- AlClF₂ surface species on an Al₃Ta(110) slab with aluminum termination: rev-vdW-DF2 (remark: this method missed its lab check on binding energies) G_ads (harmonic), 10 Pa, 200 °C -1.12 eV, G_ads (harmonic), 10 Pa, 300 °C -0.85 eV, G_ads (harmonic), 10 Pa, 400 °C -0.59 eV
- cyclo[C(CH2CH3)CH2CH2CH2CH] adsorbed on Ru(10-11): optB88-vdW//rev-vdW-DF2 (remark: the same calculation in rev-vdW-DF2 missed its lab check on binding energies) G_ads (harmonic), 10 Pa, 200 °C -0.38 eV, G_ads (harmonic), 10 Pa, 300 °C -0.09 eV, G_ads (harmonic), 10 Pa, 400 °C 0.19 eV
- HN(CH₃)₂ adsorbed on the Si/Ti termination of Ti₅Si₃(0001): rev-vdW-DF2 (remark: this method missed its lab check on binding energies; the program warned about an electronic state) G_ads (harmonic), 10 Pa, 200 °C -0.12 eV, G_ads (harmonic), 10 Pa, 300 °C 0.13 eV, G_ads (harmonic), 10 Pa, 400 °C 0.38 eV
- SiCl2I2 adsorbed on Si-terminated CoSi2(111): optB88-vdW//rev-vdW-DF2 (remark: the same calculation in rev-vdW-DF2 missed its lab check on binding energies) G_ads (harmonic), 10 Pa, 200 °C 0.64 eV, G_ads (harmonic), 10 Pa, 300 °C 0.91 eV, G_ads (harmonic), 10 Pa, 400 °C 1.17 eV
- CH₃OH adsorbed on the N/Ti termination of TiN(100): rev-vdW-DF2 (remark: this method missed its lab check on binding energies) G_ads (harmonic), 10 Pa, 200 °C 0.48 eV, G_ads (harmonic), 10 Pa, 300 °C 0.72 eV, G_ads (harmonic), 10 Pa, 400 °C 0.95 eV
- CH₂CCH₂ surface species on a NiSi₂(111) slab with silicon termination: optB88-vdW//rev-vdW-DF2 (remark: the same calculation in rev-vdW-DF2 missed its lab check on binding energies) G_ads (harmonic), 10 Pa, 200 °C -0.58 eV, G_ads (harmonic), 10 Pa, 300 °C -0.30 eV, G_ads (harmonic), 10 Pa, 400 °C -0.02 eV
- AlBr3 adsorbed on Mo(111): rev-vdW-DF2 (remark: this method missed its lab check on binding energies; some starts fell apart, so it may be short-lived) G_ads (harmonic), 10 Pa, 200 °C -2.87 eV, G_ads (harmonic), 10 Pa, 300 °C -2.60 eV, G_ads (harmonic), 10 Pa, 400 °C -2.35 eV
- SiHBr₃ on tetragonal MoSi₂(112) with Si termination: rev-vdW-DF2 (remark: this method missed its lab check on binding energies) G_ads (harmonic), 10 Pa, 200 °C 0.78 eV, G_ads (harmonic), 10 Pa, 300 °C 1.04 eV, G_ads (harmonic), 10 Pa, 400 °C 1.29 eV
- HMe-amd adsorbed on Ru/Si-terminated CsCl-type RuSi(110), HMe-amd: N,N'-dimethylacetamidine: rev-vdW-DF2 (remark: this method missed its lab check on binding energies) G_ads (harmonic), 10 Pa, 200 °C 0.07 eV, G_ads (harmonic), 10 Pa, 300 °C 0.35 eV, G_ads (harmonic), 10 Pa, 400 °C 0.62 eV
- N₂ adsorbate on Co(0001): r2SCAN+rVV10//rev-vdW-DF2 (remark: the same calculation in rev-vdW-DF2 missed its lab check on binding energies) G_ads (harmonic), 10 Pa, 200 °C 0.50 eV, G_ads (harmonic), 10 Pa, 300 °C 0.72 eV, G_ads (harmonic), 10 Pa, 400 °C 0.94 eV
- N(CH₃)₃ adsorbate on Ni-terminated δ-Ni₂Si(100) (lattice axes b < a < c): rev-vdW-DF2 (remark: this method missed its lab check on binding energies) G_ads (harmonic), 10 Pa, 200 °C -0.22 eV, G_ads (harmonic), 10 Pa, 300 °C 0.03 eV, G_ads (harmonic), 10 Pa, 400 °C 0.28 eV
- AlH₂(CH₃) adsorbed on the Al/Co termination of CoAl(110): r2SCAN+rVV10//rev-vdW-DF2 (remark: the same calculation in rev-vdW-DF2 missed its lab check on binding energies; the slab's lower magnetic state isn't used) G_ads (harmonic), 10 Pa, 200 °C -3.01 eV, G_ads (harmonic), 10 Pa, 300 °C -2.77 eV, G_ads (harmonic), 10 Pa, 400 °C -2.54 eV